r2SCAN+U run on ZnNi12O6(OH)10F4 (space group C2/m) finished: density = 5.01 g/cm³, energy above competing phases = 19 meV/atom